a Ga dangling bond (backed by two As and one O) near the interface of Al2O3 on cation-terminated In0.5Ga0.5As(001) (0.5 Å into the In0.5Ga0.5As from interface 1, the upper cation-terminated (001) face of In0.5Ga0.5As against Al2O3, total charge 0, reaction: among the atoms of Ga-H + HCl, a step that breaks Cl-H and forms In-Cl, Al-O and H-H) was studied in r2SCAN+rVV10 (remark: one path at one site in one model; the H2 is bound to the site; the start is hardly a minimum; not checked against measurements), where its energy of the initial state relative to the neutral passivated site alone and HCl in the gas equals -0.36 eV.